DFT results

## a-SiO2 surface with OH coverage of 4.1 nm⁻², etch step (*O)SiF3 + Cl2(g) → *OCl + SiClF3(g) (Cl2 breaking the last Si-O back bond; once the site has reacted with 1 HF), four-coordinate Si site, Si-F = 1.56/1.57/1.58 Å and Si-O = 1.59 Å in the initial state, 1.59 Å bond dissociates, 1.45 nm² periodic cell
transition-state theory on r²SCAN+rVV10 results
remark: this method missed its lab check on barriers; a lower path may exist; one patch of a glass that a learned potential made; one site of one small amorphous model; the surface is metastable, as it has a lower form
log base 10 of the number of barrier crossings per second per open site from the gas at 25 °C and 1 Torr: -48.6
log base 10 of the number of barrier crossings per second per open site from the gas at 250 °C and 1 Torr: -27.0
log base 10 of the number of barrier crossings per second per open site from the gas at 600 °C and 1 Torr: -15.3
log base 10 of the per-second reaction rate constant of the adsorbed species at 25 °C: -45.1
log base 10 of the per-second reaction rate constant of the adsorbed species at 250 °C: -20.7
log base 10 of the per-second reaction rate constant of the adsorbed species at 600 °C: -7.8